Computed values

We ran DFT (r2SCAN) on a Zn atom (bonded to 3 O; to 4 O without the defect; 1.71 Å from the defect) at an O vacancy (charge 0; the missing O was bonded to 2 In and 2 Zn; nearest metals Zn at 1.7 Å, In at 2.1 Å, In at 2.1 Å, Zn at 2.7 Å and Zn at 3.3 Å) in amorphous In-Zn mixed oxide with a molar In-to-Zn ratio of 1:2 (remark: not checked against measurements; a learned potential made the glass; it may ionize in a larger cell; with the core hole its sign may differ) and found that its Zn 1s BE shift (initial state only) vs. mean Zn BE of the defect-free film is 0.69 eV and its initial-state ΔBE(Zn 1s) vs. the same atom without the defect is 0.63 eV.
We ran ωB97X-D3(BJ) on the gas-phase silylation Hf(N(CH3)2)3Cp + SiH4 → Hf(N(CH3)2)3(SiH3) + CpH and found that its r_Hf–Si (new bond in product 1) is 2.74 Å, its first-product Mayer bond order for the newly created Hf–Si bond is 0.91, its Hirshfeld charge of Hf in the first product is 0.59 e, its length of the newly formed H–C bond in the second product is 1.11 Å and its Mayer bond order of the second product's new hydrogen–carbon bond is 0.92.
When the first intermediate in the aqueous cleavage of the Si-N bond of Si(NH2)3-NH2 (a cluster model of silicon nitride) by water (6 further explicit waters, in pure water, associative path; at this point: adduct) is calculated with B3LYP-D4/C-PCM, the Si–N distance to the leaving group is 1.756 Å, the new Si–O bond length is 1.688 Å and the angle between the newly bound group and the leaving group at the reaction center is 117 °.
We ran r2SCAN ΔSCF on r2SCAN+rVV10 geometries on a surface Zn atom (bonded to 4 O; 2.6 Å below the adsorbate-free surface's top heavy atom) beside the adsorbed product of the step O-Si(OEt)3* + H2O → O-Si(OH)(OEt)2* + EtOH (earlier: Si(OEt)4 binds at O-H and loses OEt as EtOH) on amorphous InGaZnO₄ with 6.9 OH groups/nm² (adsorbate coverage of 0.86 per nm²) (remark: its lab check passed, but had no case like this; one small patch, and a learned potential made the glass; the surface is metastable, as it has a lower form; the product may have lower forms) and found that its ΔEB(Zn 2p3/2) relative to the substrate line is 0.09 eV, its initial-state contribution to the Zn 2p3/2 core-level shift relative to the substrate peak is -0.07 eV and its Zn 2p3/2 core-level shift from the substrate line (final-state part only) is 0.16 eV.
When interstitial iron in GaAs (charge +1, spin 3/2, about C3v symmetry, nucleus: Ga with 4 As at 2.41 to 2.53 Å and 1 Fe at 2.56 Å, 2.56 Å from the atom with the most spin, mean of 3 alike) is calculated with hybrid DFT (HSE06), the local spin population from Voronoi analysis is -0.004 electrons, the atomic s spin population ρs (PAW sphere) is -0.003 electrons, the PAW-sphere p spin population of the atom is -0.002 electrons and the d-projected spin magnetization within the atom's PAW sphere is -0.003 electrons.
When the recoil ejection of TiO2 from the surface of TiN(100) with 2 O substituted for each N at 1.4 per nm², from the bare surface (single trajectory, E_recoil = 13.15 eV, TiO₂ with its bridging ligands kicked collectively along the outward normal, 4 Ti–N + 4 O–Ti bonds to the surface, Ti depth 1.65 Å below the top atom, cell area 0.71 nm², 0 K) is calculated with r2SCAN molecular dynamics, the potential energy gained by the system at time 97.62 fs is 9.95 eV, the potential energy gained by the system at time 122.35 fs is 10.00 eV and the potential energy gained by the system at time 151.57 fs is 9.29 eV.
We ran HSE06 ΔSCF on r2SCAN geometries on a Ga atom (neighbours O at 1.78, 1.84, 1.88 and 1.95 Å; nearest metal Ga at 2.76 Å; 2.45 Å from the defect) at an O vacancy (charge +2; the missing O was bonded to 1 In and 2 Ga; nearest metals Ga at 2.1 Å, Ga at 2.4 Å, In at 2.5 Å, Ga at 3.6 Å and Ga at 3.6 Å) in amorphous In-Ga mixed oxide with a molar In-to-Ga ratio of 1:5 (remark: not checked against measurements; a learned potential made the glass; includes a lasting rearrangement of the glass; without the cell's charged background, about 0.2 eV higher per unit of positive charge) and found that its Ga 2p BE shift vs. mean Ga BE of the defect-free film is 0.62 eV.
When the band of the O-Si stretch of SiH bonded to Hf and two O (one mode per cell) at the reacting site after the step O-H* + SiH3(NSi2H6) → O-SiH3* + disilazane on hydroxylated m-HfO₂(1̄11) surface (OH coverage: 2.3 nm⁻² terminal, 2.3 nm⁻² bridging) (1.3 nm² supercell) is calculated with rev-vdW-DF2 (remark: such values missed their lab check in r2SCAN+rVV10; the product may have lower forms), the harm. freq. is 692 1/cm.
When the band of the antisymmetric Si-N stretch of N bonded to Hf and two Si (one mode per cell) at the reacting site before the step N-H* + N-HfCl3* → (N)2HfCl2* + HCl (earlier: HfCl4 binds at N-H and loses Cl as HCl) on β-Si3N4(0001) with 6.0 NH2 and 6.0 NH per nm² (1.5 nm² cell) is calculated with r2SCAN+rVV10 (remark: not checked against measurements), the IR intensity per cell from the dynamic dipole normal to the surface is 60 km/mol.
We ran DFT (PBEsol) on wurtzite AlN with Mg on 8.33% of the cation sites and Hf on 8.33% of the cation sites ((0001) film at -2% biaxial strain, one quasi-random Al40Mg4Hf4N48 cell, lowest unconstrained path found for polarization reversal in 48 formula units) (remark: not checked against measurements) and found that its energy barrier for polarization reversal is 91.6 meV per formula unit.
We ran PBEsol ΔSCF on r2SCAN geometries on Si on La's site next to interstitial H in hexagonal La2O3 in P-3m1 (charge +2, atom: O with 1 H at 0.98 Å and 5 La at 2.61 to 2.82 Å, 1.0 Å from the defect) (remark: such values missed their lab check) and found that its O 1s core-level shift relative to the same site in the perfect crystal is 2.45 eV and its O 1s core-level binding energy shift relative to the average over O sites in the perfect crystal is 2.20 eV.
When F on O's site next to Ga on Mg's site in MgO in Fm-3m (charge +1, spin 1/2, about C4v symmetry, nucleus: Mg with 6 O at 2.07 to 2.11 Å, 4.24 Å from the atom with the most spin, mean of 4 alike) is calculated with hybrid DFT (HSE06) (remark: this charge is never the stable one; the isotropic part lacks core polarization), the A_iso(²⁵Mg) is -4.72 MHz and the ²⁵Mg axial hyperfine parameter b (A∥ = a + 2b) is -0.31 MHz.
When water-induced Cd–Te bond scission in aqueous Cd(OH)(H₂O)₂-TeH (a molecular model of CdTe) (hydrolysis in pure water, 3 additional explicit water molecules) is calculated with r2SCAN-D4/SMD//B3LYP-D4 (remark: this method missed its lab check; the metal has fewer neighbors than in many solids, so may react far more easily than its film; the metal may hold too few waters; ωB97M-V's barriers on metals are below measured ones), the free energy of activation ΔG_act (25 °C, max. rise from reactants or any prior minimum) is 62.2 kJ mol⁻¹ and the base-10 logarithm of the per-bond Eyring rate (s⁻¹) in neat water at 25 °C is 1.9.
We ran LC-ωPBE-D3(BJ)/SMD//B3LYP-D4 on water-induced Mo–O bond scission in aqueous MoO₂(OH)-OMoO₂OH (a molecular model of MoO₃) (hydrolysis in pure water, 4 additional explicit water molecules) (remark: this method missed its lab check; the metal has fewer neighbors than in many solids, so may react far more easily than its film; the metal may hold too few waters; ωB97M-V's barriers on metals are below measured ones; forms with a further bridge, which can be much lower, were left out) and found that its free energy of activation ΔG_act (25 °C, max. rise from reactants or any prior minimum) is 24.7 kJ mol⁻¹ and its base-10 logarithm of the per-bond Eyring rate (s⁻¹) in neat water at 25 °C is 8.5.
When substitutional bismuth on the boron site in cubic BAs is calculated with hybrid DFT (HSE06), the E_ZPL (hole capture, initial charge 0) is 1.13 eV.
When the amorphous phase of Nb₃Al (quenched from the liquid, stationary atoms) is calculated with r2SCAN + Kubo-Greenwood on PBEsol geometries (remark: this method missed its lab check on glasses; not fully relaxed; a learned potential made the glass), the electrical resistivity in the T → 0 limit is 129 μΩ cm.
We ran hybrid DFT (HSE06) on the beryllium–magnesium complex (Be_Ga–Mg_Ga) in GaN (q = -1, S = 1/2, approximately C1 symmetry) and found that its sum of Be atomic spin populations is 0.00 electrons, its sum of Ga atomic spin populations is -0.01 electrons, its sum of Mg atomic spin populations is 0.03 electrons and its sum of N atomic spin populations is 0.98 electrons.
When randomly placed interstitial O atoms in Co2Si in Pnma (3.1 per 100 lattice sites, begun with parallel moments, atoms at rest, averaged over directions, two spin channels in parallel) is calculated with PBEsol + Kubo-Greenwood (remark: not checked against measurements; may be somewhat high, as the method gives the perfect crystal a resistivity too; spin mixing could raise it; unreliable and perhaps mostly an artifact, as the method gives even the perfect crystal a sizable resistivity; the host has few or slow carriers, so it may be off severalfold; any ferromagnetism of this host is weak, and may not be real), the ρ_res is 126 μΩ cm and the concentration-normalised residual resistivity of the defects is 40 μΩ cm per % of sites.
We ran LAK on r2SCAN geometries on an O atom (bonded to 3 Ga; 3.81 Å from the defect) at interstitial H (charge -1; as a hydroxyl; nearest metals Ga at 2.5 Å, Ga at 2.5 Å, Ga at 2.7 Å, Ga at 2.9 Å and Ga at 3.1 Å) in amorphous Ga2O3 (remark: such values missed their lab check; a learned potential made the glass; metals trap two of the electrons) and found that its ¹⁷O quadrupole coupling constant (C_Q) is 5.36 MHz.
We ran LAK on r2SCAN geometries on an O atom (bonded to 1 In, 1 Ga and 1 Zn; 3.02 Å from the defect) at an O vacancy holding one H (charge -1; as H on metal; the missing O was bonded to 2 In, 1 Ga and 1 Zn; nearest metals Ga at 1.6 Å, In at 2.1 Å, In at 2.2 Å, Zn at 2.9 Å and Zn at 3.0 Å) in amorphous 3:2:1 indium-gallium-zinc oxide (remark: such values missed their lab check; a learned potential made the glass; it may ionize in a larger cell; metals trap two of the electrons, and in HSE06 such forms are almost never as stable as charge +1) and found that its ¹⁷O quadrupole coupling constant (C_Q) is 3.93 MHz.
When an O atom (bonded to 1 In, 1 Ga and 1 Zn; 3.59 Å from the defect) at an O vacancy holding one H (charge +1; as H on metal; the missing O was bonded to 2 In and 1 Ga; nearest metals Ga at 1.9 Å, In at 1.9 Å, In at 2.5 Å, Ga at 2.9 Å and Zn at 3.0 Å) in amorphous 2:3:1 indium-gallium-zinc oxide is calculated with LAK on r2SCAN geometries (remark: such values missed their lab check; a learned potential made the glass), the ¹⁷O quadrupole coupling constant (C_Q) is -4.84 MHz.
When the band of the symmetric Si-O stretch of O bonded to two Si (mixed with the symmetric Si-C stretch of CH3 bonded to Si; motion of the slab's own bonds; one mode per cell) at the reacting site after the step O-H* + SiMe2(NMe2)2 → O-SiMe2(NMe2)* + HNMe2 on α-cristobalite SiO₂(101) slab bearing 4.9 single silanols (≡Si-OH) per square nanometer of surface (1.6 nm² supercell) is calculated with rev-vdW-DF2 (remark: such values missed their lab check in r2SCAN+rVV10; the product may have lower forms; less sure, as it couples to atoms that were held), the harm. freq. is 707 1/cm.
When H elimination from the cod ligand, Cu(hfac)(cod)* → Cu(cyclo[CH₂CH₂CHCHCH₂CHCHCH])(hfac)* + H*, on Al-terminated θ-CuAl₂(001) at a CH₃ precoverage of 3.8 nm⁻² (1.83 nm² cell, cod: 1,5-cyclooctadiene, hfac: hexafluoroacetylacetonate) is calculated with harmonic transition-state theory on rev-vdW-DF2 (remark: this method missed its lab check on clean surfaces' barriers; the surface itself rearranges; the search may have missed a lower arrangement of the layer; may be too fast, as any rise to the separated fragments isn't counted), the log10(sr) at 300 °C, with sr the reactive sticking coefficient without blocking by the layer is 0.0.
When the reaction Ni(CH2CHCH2)(Cp)* → Ni(CH2CHCH2)* + (Cp)* on Si-terminated NiSi2(111) precovered with 5.2 CH2CHCH2 per nm² (1.15 nm² surface supercell) is calculated with rev-vdW-DF2 (remark: this method missed its lab check on clean surfaces' barriers; the surface itself rearranges; the layer rearranges into a lower form than its reference; counts from the reactant's rearranged layer; the top may be too high, as its layer is in a higher form than the reactant's; the search may have missed a lower arrangement of the layer; a lower path may have been missed; only an estimate, as no saddle converged), the ETS − EIS, with the adsorbed reactant as initial state is 4.26 eV.
When an ordered monolayer of the carboxylic acid C11H5F17O2 (R-COOH → RCOO* + ½ H2, R = 1H,1H,2H,2H-perfluorodecyl) on bare ZrN(100) (3.82 molecules per nm², 2 per cell) is calculated with rev-vdW-DF2 (remark: this kind of calculation missed its lab check), the film thickness from the topmost atom of the uncoated substrate to the topmost atom of the monolayer, ignoring hydrogen is 15.8 Å.
When the band of the Si-O stretch of OH bonded to Si (the higher in wavenumber of 2 such; one mode per cell) at the reacting site before the step O-H* + Hf(NMe2)4 → O-Hf(NMe2)3* + HNMe2 on (0001)-oriented SiC (4H polytype) with one OH bonded to each uppermost silicon atom (1.0 nm² supercell) is calculated with DFT (PBEsol) (remark: not checked against measurements; an idealized termination; rough, from few k-points), the absolute IR intensity A per cell (E ∥ surface, both directions summed) is 25 km/mol.
We ran r2SCAN+rVV10 on the band of the N-H stretch of NH bonded to Al and Hf (one mode per cell) at the reacting site after the step N-H* + N-Hf(NH2)3* → (N)2Hf(NH2)2* + NH3 (earlier: HfCl4 binds at N-H and loses Cl as HCl, then NH3 replaces the grafted group's Cl with NH2, releasing HCl (three times)) on NH₂/H-terminated AlN(101̄0) (one NH₂ on each surface Al, one H on each surface N) (0.9 nm² supercell) (remark: the product may have lower forms) and found that its average length of the stretching bonds is 1.012 Å and its Cartesian interatomic force constant along the bond is 42.4 eV/Å².
When a substrate-free SnO₂ film (tetragonal rutile, P42/mnm) with (100) orientation and 6 layers of cations (cell: 2×1, cell area: 30 Å², HF uptake: 3 per face per cell) is calculated with r2SCAN+rVV10 (remark: not checked against measurements), the ⟨d(F–cation)⟩ for surface F bound to 1 cation is 1.97 Å, the mean q_Bader of surface F bound to 1 cation is -0.75 e, the avg. Bader charge of surface FH (no cation bonds) is 0.00 e, the mean cation–O bond length for 3-coordinate O at the surface is 2.05 Å, the mean QTAIM charge of surface O with 3 nearest-neighbour cations is -1.30 e and the ⟨dM–OH⟩ for surface μ_2-OH is 2.07 Å.
We ran DFT (r2SCAN) on GaSb (F-43m) with C on 6.25% of the Ga sites (1.1×10²¹ cm⁻³) (periodic array of neutral dopants, at the undoped r2SCAN+rVV10 lattice, no spin-orbit coupling) (remark: not checked against measurements; its carriers are neither clearly free nor bound; the conduction band edge is ill-defined) and found that its energy of the lowest split conduction-band-edge level in the doped crystal relative to the undoped edge is -0.875 eV, its spectral weight carried by the lowest level arising from the conduction-band-edge splitting is 56 %, its ΔEC on doping, 2nd-lowest sublevel of the split edge is 0.582 eV, its spectral weight (split conduction band edge, 2nd-lowest level) is 27 %, its change in energy on doping of the third-lowest component of the split conduction band edge is 1.003 eV and its third-lowest split CB-edge level spectral weight is 13 %.
We ran DFT (r2SCAN) on interfacial In in the Mo(110)/Ta-TaN(0001) coincidence interface (Ta-terminated TaN, WC structure type) (solute replacing the most compressed Mo atom, one per 1.05 nm², 15:14 surface-cell coincidence, 0.4° rotation, strain on TaN 1.4% and -0.7%) (remark: not checked against measurements; an idealized interface, with no sites tried inside the TaN) and found that its dopant or impurity segregation energy, bulk Mo substitutional site as zero (negative if trapped) is 0.16 eV.
When the 180° DW on (101̄0) in wurtzite-type CuI (IDB* wall with zigzag geometry) is calculated with HSE06 on r2SCAN+rVV10 geometries (remark: not checked against measurements; the functionals may have ended in unlike forms of the wall; a lower form on the path isn't counted), the domain wall energy is 126.4 mJ/m².
When Ir in place of one Rh atom 4.5 Å below the stepped Rh(211) surface is calculated with r2SCAN+rVV10 on rescaled rev-vdW-DF2 geometries (remark: the same calculation in rev-vdW-DF2 missed its lab check on pure metals; the slab may have a lower magnetic state), the E_sub (Ir replacing Rh, solid Ir and Rh as references) is -0.08 eV.